Computed values

Compound & System & Theory & Remark & Result \\
\hline
H_i close to the Si(001)–Si$_3$N$_4$ boundary & 0.2 Å into Si from interface 2, 1 N bond(s) at q = +1, 1 Si bond(s) at q = -1 & HISS & one site in one model; a metastable level in HSE06; includes a wider rearrangement of the stack; the same calculation in HSE06 missed its lab check & (0/-1) charge transition level above the Si VBM 0.18 eV \\
O vacancy close to the Si(110)/SiO$_2$ interface & interface 2, depth 5.5 Å into a-SiO$_2$, 2 silicon neighbors & r²SCAN & one site in one model; one charge is only metastable; not converged with the cell's size; the same calculation in HSE06 missed its lab check & (+2/+1) charge transition level above the Si VBM -0.63 eV; (+2/0) charge transition level above the Si VBM -1.21 eV \\
a Si vacancy near the interface of Si4O5N2 on Si(001) & 5.0 Å into the Si from interface 2, at a site bonded to 4 Si & HSE06 & one site in one model; one charge is only metastable; the defect moves or rebonds away from this site; the carrier is trapped on other atoms nearby; this method missed its lab check & (-1/-2) charge transition level above the Si VBM 1.49 eV; trap level depth E$_c$ − E$_t$ for the -1/-2 transition, relative to E$_c$ of silicon -0.36 eV; (-1/-2) charge transition level above the a-Si$_4$O$_5$N$_2$ VBM 3.68 eV; CTL (-1/-2) depth below the a-Si$_4$O$_5$N$_2$ CBM 2.32 eV \\
threefold-coordinated Si atom (Si_3≡Si•) near the interface of Al-doped HfO$_2$/SiO$_2$ on Si(001) & 0.7 Å inside the Si from interface 1, where its top (001) surface meets SiO$_2$ & TASK & one site in one model; the same calculation in HSE06 failed its lab check & (0/-1) charge transition level above the Si VBM 0.69 eV \\
near-interface V_O in a Hf$_{0.5}$Zr$_{0.5}$O$_2$/SiO$_2$/Si(001) heterostructure & 0.9 Å into the amorphous Hf0.5Zr0.5O2 from interface 3, the second interface of SiO2 with Hf0.5Zr0.5O2, at a site bonded to 1 Si + 2 Zr & HISS & one site in one model; one charge is only metastable; the glass itself may hold the carrier; the same calculation in HSE06 missed its lab check & (+1/0) charge transition level above the Si VBM -0.08 eV; (0/-1) charge transition level above the Si VBM 1.55 eV \\
interstitial H near the interface of HfO2 on Si(001) & 0.9 Å into the Si from interface 1, the upper (001) face of Si against HfO2, bonded to 1 O at charge +1, bonded to 1 Si at charge -1 & HSE06 & one site in one model; one charge is only metastable; this method missed its lab check & (0/-1) charge transition level above the Si VBM -0.19 eV; trap level depth E$_c$ − E$_t$ for the 0/-1 transition, relative to E$_c$ of silicon 1.32 eV; (0/-1) charge transition level above the a-HfO$_2$ VBM 1.99 eV; CTL (0/-1) depth below the a-HfO$_2$ CBM 3.57 eV \\